With r²SCAN+rVV10, we obtain for lithium tetrabromogallate (P2₁/c) an average Li vibrational frequency ω_av of 213 cm-1, an average Ga vibrational frequency ω_av of 191 cm-1 and an average Br vibrational frequency ω_av of 105 cm-1.
With DFT (r2SCAN), we obtain for H₄La₂S (R3̄m) an average La vibrational frequency ω_av of 126 cm-1, an average H vibrational frequency ω_av of 876 cm-1 and an average S vibrational frequency ω_av of 213 cm-1.
Calculations on the barium iridium oxide Ba₄Ir₃O₁₀ (Cmce) with DFT (r2SCAN) yield a mean phonon frequency of 285 cm-1, a Θ_D from the first moment of the phonon DOS of 547 K, a largest phonon DOS gap of 61 cm-1, a zero-point energy correction of 53.1 meV per atom and a specific heat at constant volume at 298 K of 0.272 kJ/(kg K).
Calculations on the cobalt ruthenium fluoride CoRuF₆ (R3̄) with r²SCAN+U yield an average Co vibrational frequency ω_av of 212 cm-1, an average Ru vibrational frequency ω_av of 274 cm-1 and an average F vibrational frequency ω_av of 312 cm-1.
With DFT (r2SCAN), we obtain for Sr2Ru7O18 (P-1) an average Sr vibrational frequency ω_av of 96 cm-1, an average Ru vibrational frequency ω_av of 250 cm-1 and an average O vibrational frequency ω_av of 446 cm-1.
Calculations on the magnesium chromium selenide MgCrSe₂ (P4/mmm) with DFT (r2SCAN) yield an average Mg vibrational frequency ω_av of 214 cm-1, an average Cr vibrational frequency ω_av of 154 cm-1 and an average Se vibrational frequency ω_av of 130 cm-1.
Calculations on GeSc₄Te₄ (C2/m) with r²SCAN+rVV10 yield an average Sc vibrational frequency ω_av of 187 cm-1, an average Ge vibrational frequency ω_av of 164 cm-1 and an average Te vibrational frequency ω_av of 105 cm-1.
With DFT (r2SCAN), we obtain for SmNbO4 (C2/c) an average Sm vibrational frequency ω_av of 142 cm-1, an average Nb vibrational frequency ω_av of 264 cm-1 and an average O vibrational frequency ω_av of 434 cm-1.
Calculations on the rubidium manganese chloride Rb₃MnCl₅ (I4/mcm) with r²SCAN+U+rVV10 yield an average Rb vibrational frequency ω_av of 71 cm-1, an average Mn vibrational frequency ω_av of 177 cm-1 and an average Cl vibrational frequency ω_av of 133 cm-1.
Calculations on the lutetium platinum silicide LuPt₂Si₂ (P4/nmm) with DFT (r2SCAN) yield an average Lu vibrational frequency ω_av of 84 cm-1, an average Pt vibrational frequency ω_av of 107 cm-1 and an average Si vibrational frequency ω_av of 315 cm-1.
Calculations on NbSb2 (C2/m) with DFT (r2SCAN) yield an average Nb vibrational frequency ω_av of 192 cm-1 and an average Sb vibrational frequency ω_av of 136 cm-1.
Calculations on PdO2 (P63mc) with r²SCAN+rVV10 yield an average Pd vibrational frequency ω_av of 267 cm-1 and an average O vibrational frequency ω_av of 503 cm-1.
Calculations on AsF₄KO (P2₁/c) with DFT (r2SCAN) yield an average K vibrational frequency ω_av of 117 cm-1, an average As vibrational frequency ω_av of 337 cm-1, an average O vibrational frequency ω_av of 530 cm-1 and an average F vibrational frequency ω_av of 337 cm-1.
Calculations on palladinite (palladium(II) oxide) with DFT (r2SCAN) yield a mean phonon frequency of 351 cm-1, a Θ_D from the first moment of the phonon DOS of 673 K, a largest phonon DOS gap of 117 cm-1, a zero-point energy correction of 65.3 meV per atom and a specific heat at constant volume at 298 K of 0.312 kJ/(kg K).
Calculations on B₃H₄NO₅ (C2/c) with DFT (r2SCAN) yield an average N vibrational frequency ω_av of 637 cm-1, an average H vibrational frequency ω_av of 1739 cm-1, an average B vibrational frequency ω_av of 873 cm-1 and an average O vibrational frequency ω_av of 590 cm-1.
With DFT (r2SCAN), we obtain for YWN3 (C2/c) an average Y vibrational frequency ω_av of 170 cm-1, an average W vibrational frequency ω_av of 201 cm-1 and an average N vibrational frequency ω_av of 531 cm-1.